When the reaction Mo(CO)6 → Mo(CO)5* + CO on bare amorphous HfO2 surface (1.19 nm² cell, gas at 10 Pa) is calculated with transition-state theory on ωB97M-V//r2SCAN+rVV10 (remark: r2SCAN+rVV10 missed its lab check on sticking probabilities; one patch of a glass that a learned potential made), the log10 of the net rate per site in s⁻¹, ignoring competing reactions (150 °C) is 0.4, the log10 of the net rate per site in s⁻¹, ignoring competing reactions (250 °C) is 0.3, the log10 of the net rate per site in s⁻¹, ignoring competing reactions (350 °C) is 0.1 and the log10 of the net rate per site in s⁻¹, ignoring competing reactions (450 °C) is 0.0.